Si, substitutional antimony impurity paired with a carbon interstitial, charge 0, Cs symmetry, local vibrational mode: the 2nd highest of 3, mainly a stretch of Si-C
functional: RPBE at r²SCAN's lattice
harmonic vibrational frequency (64-site supercell, single k-point): 849 cm-1

(0001)-oriented β-Si3N4 with 6.0 NH2 and 6.0 NH surface species per nm², band of the twist of NH2 bonded to two Si (mixed with the Mo-N stretch of N bonded to Mo and Si; one mode per cell) at the reacting site before the step N-MoF5* + NH3 → N-MoF4(NH2)* + HF (earlier: MoF6 binds at N-H and loses F as HF; one surface proton had also moved), 1.5 nm² per periodic cell
functional: rev-vdW-DF2
remark: such values missed their lab check in r2SCAN+rVV10
harmonic vibrational wavenumber ν̃: 1122 cm-1

cubic diamond (C), substitutional arsenic impurity paired with a carbon self-interstitial, charge 0, Cs symmetry, local vibrational mode: the 2nd highest of 4 found about its light atoms, mostly of atoms other than the defect's C
functional: PBEsol at r²SCAN's lattice
remark: the defect's name may not fit its relaxed structure; the defect has a further local mode, which wasn't calculated
ω_harm: 1614 cm-1

α-quartz SiO2 in P3221, C on Si's site, charge 0, C2 symmetry, local vibrational mode: the highest of 6, in a phonon gap
functional: DFT-r2SCAN
remark: its lab check passed, but had no case like this
ω_harm: 1028 cm-1
harmonic vibrational wavenumber after ¹²C → ¹³C isotopic substitution of the defect's C: 1011 cm-1

diamond-cubic Ge in Fd-3m, P on Ge's site next to interstitial F, at the measured lattice, charge 0, C3v symmetry, local vibrational mode: the 2nd highest of 2, shared by the defect's F and P
functional: RPBE
remark: the cell may be too small
harmonic vibrational frequency (64-site supercell, single k-point): 309 cm-1

hydroxyl-terminated monoclinic HfO2(-111) with 2.3 terminal and 2.3 bridged OH per nm², band of the symmetric C-H stretch of CH3 bonded to C (one mode per cell) at the reacting site after the step OH* + EtSH → SEt* + H2O, 1.3 nm² per periodic cell
functional: r²SCAN+rVV10
remark: such values missed their lab check in r2SCAN+rVV10; the product may have lower forms
harmonic vibrational wavenumber ν̃: 3008 cm-1
anharmonic wavenumber ν̃_anh (Morse approximation): 2879 cm-1
harmonic frequency with H replaced by D: 2160 cm-1

4H-SiC in #186, carbon on the silicon site paired with a silicon vacancy, 4H polytype, charge -1, Cs symmetry, local vibrational mode: the 2nd highest of 3, in a phonon gap
functional: RPBE at r²SCAN's lattice
remark: its lab check passed, but had no case like this; the ground state's spin is unsure
ω_harm: 698 cm-1

OH-terminated α-Al2O3(0001) with 15.3 bridging OH nm⁻², band of the antisymmetric deformation of CH3 bonded to N (mixed with the antisymmetric deformation of CH3 bonded to Si; 4 modes per cell) at the reacting site after the step O-H* + SiMe2(NMe2)2 → O-SiMe2(NMe2)* + HNMe2, 1.4 nm² per periodic cell
functional: r²SCAN+rVV10
remark: such values missed their lab check in r2SCAN+rVV10; the product may have lower forms
intensity-weighted centroid of the harmonic frequencies: 1492 cm-1
harmonic frequency with H replaced by D: 1073 cm-1

beta-Ga2O3, oxygen-site sulfur paired with a hydrogen interstitial, charge +1, at a 3-fold site of O, C1 symmetry, local vibrational mode: the highest of 2, mainly a stretch of O-H
functional: DFT-r2SCAN
remark: the structure may be metastable in r2SCAN; rough, as the stretch pulls hard on its neighbours
ω_harm: 3451 cm-1
ω_harm (defect H → D): 2510 cm-1
¹⁸O-labelled mode wavenumber in the harmonic approximation (label replacing one ¹⁶O at 0.98 Å from the H of the defect): 3441 cm-1